Computed values

We ran DFT (LDA) on hexagonal Pd3Pt3BeSb2 (P-62m) and found that its bulk modulus is 192 GPa.
When cubic TaW7 (Im-3m) is calculated with r2SCAN+rVV10, the magnetic moment per atom is 0.00 μ_B/atom.
When a (01-11) slab of trigonal CaAl2C2 (P-3m1) is calculated with DFT-r2SCAN, the ionisation energy is 3.29 eV.
We ran r2SCAN+D4 on cubic Fr3SbTe3 (P213) and found that its formation energy is -0.92 eV atom⁻¹.
We ran RPBE on a (001) slab of orthorhombic CoNi15Cu4 (Cmme) and found that its DFT-RPBE adsorption energy E_ads of O is 0.16 eV, its energy of adsorption of CO (GGA-RPBE) is -1.50 eV and its O adsorption energy minus CO adsorption energy (RPBE) is 1.66 eV.
We ran DFT-r2SCAN on tetragonal ZrSiAs (P4/nmm) and found that its formation energy is -0.82 eV atom⁻¹.
When the (011) surface of Nb2Fe2CoSi (Cmcm) is calculated with DFT-r2SCAN, the γ_surf is 2.73 J m-2.
When monoclinic CsHf4O7N (C2/c) is calculated with DFT-r2SCAN, the mean surface energy of the equilibrium morphology is 0.49 J m-2, the surface area fraction of the dominant form on the equilibrium crystal shape is 64 %, the flatness of the Wulff construction is 3.55, the elongation of the equilibrium crystal shape is 1.79, the Wulff shape sphericity Ψ is 0.63 and the energy of formation of a 5 nm nanocrystal is -3.153 eV atom⁻¹.